Computed values

Calculations on dicalcium ferrite (Pmmm) with r2SCAN+U yield an E_f of -2.36 eV atom⁻¹. Experimentally, Ca2Fe2O5 (Pnma) has a formation enthalpy of -2130.1 kJ/mol (298 K).
Calculations on LaNi2Si2 (I4/mmm) with DFT-PBE yield a mean atomic volume of 16.4 Å³ per atom.
With HSEsol, we obtain for Mg₃TeSe₂ (Imm2) a total magnetic moment per atom of 0.00 μB per atom.
With the learned potential PET-OMATPES, at its own relaxed structure and not DFT's, we obtain for Hf₄Ni₄Be₂Si₅ (I4/mmm) an equilibrium volume predicted by a machine-learned interatomic potential of 13.36 Å³ per atom, a ML-potential energy of formation for structures optimised with the same potential of -0.736 eV atom⁻¹ and a MLIP energy above competing phases (MLIP-relaxed structures) of 43 meV per atom.
With r2SCAN+D4, we obtain for LaTeI (P2₁/c) a density ρ of 5.49 g/cm3 and a ΔE vs. competing phases of 28 meV per atom.
Calculations on BiTeBr (P3m1) with HSE06 with spin-orbit coupling yield a HSE06 band gap including spin-orbit coupling of 0.66 eV, a VB-edge spin splitting Δv from HSE06 of 191 meV, a HSE06 valence-band-edge Rashba constant of 2.29 eV Å, a uniaxial share of the spin texture around the valence band maximum, calculated with HSE06 of 50 %, a HSE06 overall share of valence-band-edge spins along a single axis of 50 % and a spin splitting at the bottom of the conduction band with the HSE06 hybrid functional of 141 meV. Experiment gives BiTeBr (P3m1) an optical gap of 0.55 eV (E parallel to c).
With r2SCAN+rVV10, we obtain for NaNi3Be2Sb2 (R-3m) a mean atomic volume of 15.6 Å³ per atom.
With DFT (r2SCAN), we obtain for Ni₃Ge (I4/mmm) a total magnetic moment per atom of 0.00 μB per atom.